DFT results

- HBr adsorbate on a tetragonal MoSi2(112) slab with Si termination and a pre-existing Br adlayer of 6.5 atoms nm⁻², 1.24 nm² surface supercell: rev-vdW-DF2 (remark: the surface itself rearranges; the layer has a lower arrangement that the search missed) Br-H bond length within the adsorbate 1.45 Å